DFT results

Within r2SCAN+rVV10, the band of the symmetric C-H stretch of CH3 bonded to C (mixed with the antisymmetric C-H stretch of CH2 bonded to C and N; the higher in wavenumber of 2 such; one mode per cell) at the reacting site before the step (O)2Hf(NEtMe)2* + H2O → (O)2Hf(NEtMe)(OH)* + HNEtMe (earlier: Hf(NEtMe)4 binds at O-H and loses NEtMe as HNEtMe, then the grafted group loses NEtMe as HNEtMe to another O-H) on amorphous SiO$_2$ with 4.1 OH/nm² (lateral cell size 1.5 nm²) (remark: such values missed their lab check in r2SCAN+rVV10; one small patch, and a learned potential made the glass) is found to have a harmonic frequency of 3023 1/cm, a 0→1 transition wavenumber (Morse oscillator estimate) of 2893 1/cm and a harmonic frequency with H replaced by D of 2171 1/cm.